First-principles data

| Crystal | Space group | System | Functional | Remark | Formation energy [eV] |
|---|---|---|---|---|---|
| Ta3NbSi4C8 | P3m1 | neutral C vacancy (site 1 of 8), 48-atom cell, from the pure elements | r²SCAN | doubtful: it includes the strain energy of another functional's geometry | 1.61 |
| trigonal Sn₂SiGe₃ | P3m1, #156 | neutral V_Sn (site 1 of 4), 36-atom simulation cell, with respect to the elemental phases | PBE | doubtful: it includes the strain energy of another functional's geometry | 1.45 |
| C15 HfW₂ | Fd3̄m, #227 | neutral Hf_W, 24-atom simulation cell, Hf-rich chemical potentials | r²SCAN | doubtful: it includes the strain energy of another functional's geometry | 0.73 |
| orthorhombic BaSrRu₂O₆ (barium strontium ruthenium oxide) | Amm2, #38 | neutral Ruᵢ, 30-atom simulation cell, with respect to the elemental phases | PBEsol | - | 2.78 |
| In4P2AsSb | R3m | neutral Sb-on-In antisite (next to 1 P and 3 Sb), 32-atom cell, from the pure elements | r²SCAN | doubtful | 1.78 |
| rhombohedral YSc₂In₂N₅ (yttrium scandium indium nitride) | R3m, #160 | neutral V_N (site 5 of 5), 30-atom simulation cell, with respect to the elemental phases | PBE | doubtful | 2.15 |
| In3Ga3PAs5 | Pmm2 | neutral In vacancy (next to 2 As and 2 P), 24-atom cell, from the pure elements | MACE-MPA-0 (machine-learned potential) | - | 2.47 |
| Mg5Zn2O7 | C2/m | neutral H interstitial, 42-atom cell, from the pure elements | SevenNet-0 (machine-learned potential) | - | 2.45 |